| Crystal | Case | Functional | Remark | Result |
|---|---|---|---|---|
| Ru(0001) slab with an ordered (2×2) overlayer of O adatoms in threefold hcp positions (¼ monolayer) | surface Ru atom (bonded to O and 9 Ru, and to P of the adsorbate; 1.0 Å below the adsorbate-free surface's top heavy atom; one of 2 alike) beside reacted PH3 (split into PH2 (on Ru) and H (on Ru)), adsorbate coverage of 0.99 per nm² | r2SCAN ΔSCF on r2SCAN+rVV10 geometries | its lab check passed, but had no case like this; other products may be lower | core-level Ru 3d5/2 binding energy (from the Fermi level, calibrated to one measured line) 280.06 eV; core-level Ru 3d5/2 binding-energy shift (relative to the substrate's own line) 0.06 eV; initial-state part of the Ru 3d5/2 shift (relative to the substrate's own line) 0.07 eV; final-state (screening) part of the Ru 3d5/2 shift (relative to the substrate's own line) -0.01 eV |
| pristine RuAl (110) facet | surface Ru atom (bonded to H, 6 Al and 4 Ru; level with the adsorbate-free surface's top heavy atom; one of 2 alike) beside reacted B2H6 (split into B2H4 (on Ru) and 2 × H (on Ru)), adsorbate coverage of 1.00 per nm² | PBEsol ΔSCF on r2SCAN+rVV10 geometries | its lab check passed, but had no case like this; its calibration, in a metal, may not carry over; other products may be lower | core-level Ru 3d5/2 binding energy (from the Fermi level, calibrated to one measured line) 278.60 eV |
| α-cristobalite SiO2(101) surface with 4.9 single silanol groups per nm² | Ru atom (in HRu; bonded to H, and to 3 O of the surface) of the adsorbed product of the step O-Ru(C5H5)* + H2 → O-RuH* + CpH (earlier: RuCp2 binds at O-H and loses Cp as CpH), adsorbate coverage of 0.61 per nm² | PBEsol ΔSCF on r2SCAN+rVV10 geometries | its lab check passed, but had no case like this; its calibration, in a metal, may not carry over; the product may have lower forms; about the mean of a spin-split line; less sure for a transition metal in a compound | core-level Ru 3d5/2 binding energy (from the vacuum level of the adsorbate-free surface, calibrated to one measured line) 286.01 eV |